First-principles data

Formula; Method; Remark; Density d [g/cm³]
Ge24Te14Se62 glass (at.%); r2SCAN+rVV10; a learned potential made the glass; 4.38